DFT results

We ran SevenNet-l3i5 (machine-learned potential) on Y2Ni4InSi3 (P-4m2) and found that its elastic stiffness c44 is 43.70 GPa, its Poisson's ratio (Voigt–Reuss–Hill average) is 0.362, its longitudinal wave velocity of the polycrystalline aggregate is 5.369 km s⁻¹, its isotropic aggregate VS is 2.500 km s⁻¹ and its Debye characteristic temperature from elastic data is 333.6 K.
When tetragonal UBi₂ (P4/nmm, No. 129) is calculated with MACE-MPA-0 (machine-learned potential) (remark: not the ground state), the elastic stiffness c44 is 18.21 GPa and the Poisson's ratio (Voigt–Reuss–Hill average) is 0.300.
When tetragonal Al₄BP₅ (I4̄m2, No. 119) is calculated with GFN1-xTB (tight binding), the elastic stiffness c44 is 50.64 GPa, the Poisson's ratio (Voigt–Reuss–Hill average) is 0.283, the empirically estimated Vickers hardness is 6.255 GPa, the longitudinal wave velocity of the polycrystalline aggregate is 7.669 km s⁻¹, the isotropic aggregate VS is 4.217 km s⁻¹ and the Debye characteristic temperature from elastic data is 519.9 K.
We ran PET-OMat-S (machine-learned potential) on Fe7Pb (I4/mmm) and found that its elastic stiffness c44 is 86.84 GPa, its Poisson's ratio (Voigt–Reuss–Hill average) is 0.303, its longitudinal wave velocity of the polycrystalline aggregate is 4.506 km s⁻¹, its isotropic aggregate VS is 2.396 km s⁻¹ and its Debye characteristic temperature from elastic data is 338.4 K.
We ran PET-MAD-S 1.6 (machine-learned potential) on Ba5AuZn4 (P4/mmm) and found that its elastic stiffness c44 is 16.87 GPa, its Poisson's ratio (Voigt–Reuss–Hill average) is 0.261, its longitudinal wave velocity of the polycrystalline aggregate is 2.915 km s⁻¹, its isotropic aggregate VS is 1.657 km s⁻¹ and its Debye characteristic temperature from elastic data is 170.7 K.
We ran MACE-MPA-0 (machine-learned potential) on tetragonal Y₄AuHg (P4/mmm, No. 123) and found that its elastic stiffness c44 is 31.29 GPa, its Poisson's ratio (Voigt–Reuss–Hill average) is 0.312, its longitudinal wave velocity of the polycrystalline aggregate is 3.397 km s⁻¹, its isotropic aggregate VS is 1.775 km s⁻¹ and its Debye characteristic temperature from elastic data is 194.9 K.
When tetragonal Co₈Pt (I4/mmm, No. 139) is calculated with MACE-MPA-0 (machine-learned potential), the elastic stiffness c44 is 144.7 GPa, the Poisson's ratio (Voigt–Reuss–Hill average) is 0.275, the longitudinal wave velocity of the polycrystalline aggregate is 5.788 km s⁻¹, the isotropic aggregate VS is 3.225 km s⁻¹ and the Debye characteristic temperature from elastic data is 473.0 K.
We ran GGA-PBEsol on tetragonal CuIn₃P₂Te₂ (P4̄m2, No. 115) and found that its elastic stiffness c44 is 33.76 GPa, its Poisson's ratio (Voigt–Reuss–Hill average) is 0.310, its longitudinal wave velocity of the polycrystalline aggregate is 4.080 km s⁻¹, its isotropic aggregate VS is 2.141 km s⁻¹ and its Debye characteristic temperature from elastic data is 236.3 K.